Computed values

With r2SCAN+rVV10, we obtain for Mg3ScAg4 (P4/mmm) (P4/mmm order with 33% unlike pairs) (remark: doubtful: it includes the strain energy of another functional's geometry) a ΔE relative to the Im-3m configuration of -46.28 meV per atom.